Calculated properties

Compound; Case; Method; Remark; Work function [eV]
GeS2Se4Sn2; Bi incorporated on the Sn sublattice in a sheet, 25% Bi substitution; r2SCAN; doubtful; 6.1